1. Rb2Sn3Br8 in C2/m: r2SCAN+rVV10 formation energy per atom -1.16 eV/atom
2. Co2As2O5 in P-1: r2SCAN+U formation energy per atom -1.35 eV/atom
3. CaPt3Al2 in P6/mmm: r2SCAN meta-GGA formation energy per atom -1.12 eV/atom
4. Cs3LaSb2Te6 in C2/m: r2SCAN+rVV10 formation energy per atom -0.99 eV/atom
5. K3TlPa2Te6 in C2/m: r2SCAN+rVV10 formation energy per atom -1.11 eV/atom
6. Zn2SnSiP4 in I-4: r2SCAN meta-GGA formation energy per atom -0.33 eV/atom
7. Sr2MgPd3Al4 in P-4m2: r2SCAN meta-GGA formation energy per atom -0.57 eV/atom
8. YCmZr2O7 in Imma: r2SCAN meta-GGA formation energy per atom -3.72 eV/atom